- SnGePb4 [P3m1]: DFT-PBE density of states within about 0.2 eV of the Fermi level 0.232 states/eV per atom
- WSiO4 [I41md]: DFT-PBEsol formation energy -2.18 eV per atom